Simulation summary

Within MACE-MPA-0 (machine-learned potential), MnAl3 [P42/mnm] is found to have a bulk modulus of 92 GPa.